* tetragonal Sc-Zn-Al compound Sc3ZnAl2 (P4/mmm), (1 1 0) face, 9.3 Å film: PBEsol work function 3.76 eV